Computed values

* anti-NiAs-type NbN, -0.5% biaxial strain in the (0001) plane: PET-OMat-S (machine-learned potential) (remark: without LO-TO splitting) ω_max(Γ) 646 cm⁻¹
* ordered Mg₀.₂Zn₀.₈O (space group C2/m, no. 12), -1.5% biaxial strain in the (001) plane: r2SCAN+D4 computed electronic band gap 2.1 eV [experiment: Mg0.2Zn0.8O (alloy, wurtzite, P63mc): optical gap = 3.75 eV (film, 300 K, nominal composition, Mg fraction 0.1725 by EDX, Tauc plot of absorption)]
* Cs₂KInI₆ (space group Fm3̄m, no. 225), +1.2% biaxial strain in the (001) plane: r2SCAN meta-GGA computed direct band gap 1.694 eV
* HfGe (space group F-43m): RPBE computed direct band gap 0.276 eV
* Mn₂Fe₂PtNi₅ (space group P4mm, no. 99): PET-OMat-S (machine-learned potential) Hill shear modulus 67.24 GPa, modulus of elasticity (Hill average) 177.2 GPa, elastic constant C11 261.7 GPa, elastic constant C12 69.44 GPa, elastic constant C13 146.9 GPa, elastic constant C33 217.1 GPa
* ordered MoS₁.₅Te₀.₅ (space group P3m1, no. 156), -3% biaxial strain in the (0001) plane: vdW-DF2 hole conductivity effective mass (directional harmonic mean) 1.725 m₀
* rutile GeO₂, +1.5% uniaxial strain along [110], other dimensions held: rigid-ion Morse (force field) strain energy per atom 3.142 meV atom⁻¹, uniaxial normal stress (compression negative) 6.966 GPa
* CuMnV2S7 (space group C2): vdW-DF-C09 electronic density of states near the Fermi level (within about 0.4 eV) 0.544 states/eV per atom, DOS spin polarization near E_F 8.30 %, largest local magnetic moment (spin contribution) 2.994 μ_B
* ordered W₀.₂₅Mo₀.₇₅S₁.₅Se₀.₅ (space group Cm, no. 8), at 6 GPa: GFN1-xTB (tight binding) V/N 17 Å³/atom
* GaBNAs (space group Pmn2₁, no. 31): PET-MAD-S 1.6 (machine-learned potential) V/N 13 Å³/atom
* ordered In₀.₅Al₁.₅BN₃ (space group P3m1, no. 156): TPSS effective mass of electrons 0.48 m₀
* ordered NbAs₀.₂₅P₀.₇₅ (space group C2, no. 5), +2% uniaxial strain along [010]: DFT (PBEsol) computed electronic band gap 0.0 eV